| compound | system | functional | remark | In 3d core-level shift (CLS) from the mean In binding energy in the pristine film [eV] |
|---|---|---|---|---|
| melt-quenched amorphous InGaZnO4 (quench rate 3 K/ps) | In atom (neighbours O at 2.13, 2.16, 2.16, 2.17, 2.25 and 2.27 Å; nearest metal Zn at 3.00 Å; 2.47 Å from the defect) at interstitial H (charge +1; as a hydroxyl; nearest metals Zn at 2.3 Å, Ga at 2.4 Å, In at 2.5 Å, In at 2.8 Å and Zn at 3.0 Å) | r2SCAN ΔSCF | not checked against measurements; a learned potential made the glass; includes a lasting rearrangement of the glass; without the cell's charged background, about 0.2 eV higher per unit of positive charge | -0.16 |